Computed values

In2PAs (space group P3m1) was studied in PET-OMAD-S (machine-learned potential), where its incompressibility equals 59 GPa.
Al4P3As (space group I-42m) was studied in DFT (PBEsol), where its incompressibility equals 83 GPa.
Within MACE-MPA-0 (machine-learned potential), MnFeNi2 (space group Imm2) is found to have an incompressibility of 159 GPa.
Mg3CdCu4O8 (space group Pm) was studied in MACE-MPA-0 (machine-learned potential), where its incompressibility equals 105 GPa.